formula; symmetry; system; method; remark; result
Cl3I; P-1; -; r2SCAN+rVV10; -; electron band mass 0.75 m0
Cr2N5Nb2W; Imm2; -; MACE-MPA-0 (machine-learned potential); without LO-TO splitting; highest Γ-point phonon frequency 518 1/cm
C2Cl6Zn; P21/c; at 2 GPa; HSE06+BSE; -; "lowest direct exciton binding energy 1.459 eV; E_opt (first bright exciton) 3.362 eV; BSE refractive index at 589 nm 1.903"
Ag2MgSe4Sn; I-42m; -; AM05; doubtful: it includes the strain energy of another functional's geometry; formation energy -0.45 eV atom⁻¹
InN2STi4; P-6m2; biaxially strained by -2.4% in the (11-20) plane; r²SCAN; -; calculated band-gap energy 0.00 eV
TiCo; Pm-3m; -; PET-OMat-S (machine-learned potential); -; cell volume per atom 13.3 Å³ per atom
GaMn2Nb; Fm-3m; alternating spin-up and spin-down (110) planes; GGA-PBEsol; -; cell volume per atom 13.0 Å³ per atom
CGaV3; Cmcm; under 1.5 GPa pressure; r²SCAN; -; calculated band-gap energy 0.00 eV